Simulation summary

1. delta-AuSn in P63/mmc: GGA-PBEsol ρλ perpendicular to the c-axis 10.43 10⁻¹⁶ Ω m², ρ_0λ along c 12.01 10⁻¹⁶ Ω m²
2. stannite-type Ag₂ZnGeS₄: SG4 (remark: without LO-TO splitting) highest-frequency Γ mode without LO–TO splitting 372 cm-1